DFT results

Within optB88-vdW, a two-dimensional crystal of GeSb₂SeTe₃ (+1% biaxial strain in its plane) is found to have a lowest optical phonon frequency at Γ (imaginary shown as negative) of 25.93 1/cm. Within r²SCAN+rVV10, CaAlSiH (space group P3m1) is found to have a cell volume per atom of 17.3 A^3/atom. Co4GeSi3 (space group P21) (at 5 GPa) was studied in DFT-PBE, where its density of states within about 0.4 eV of the Fermi energy equals 0.375 states/eV per atom. Within DFT-PBE, half-Heusler MgLiP (space group #216) is found to have a hole effective mass (harmonic mean over directions) of 0.392 m₀. Within SCAN, hexagonal close-packed Cd is found to have a density of states within about 0.2 eV of the Fermi energy of 0.295 states/eV per atom. monoclinic SnCO₄ (space group #9) (+2% biaxial strain in the (001) plane, other dimensions held) was studied in DFT-PBE, where its calculated band gap equals 2.32 eV. orthorhombic Sn₃SSe₂ (space group #71) was studied in DFT-PBEsol, where its formation energy per atom equals -0.45 eV per atom. Within PBE+D3(BJ), trigonal GeSSe (space group #156) (remark: without LO-TO splitting) is found to have a highest optical phonon frequency at Γ of 348 1/cm.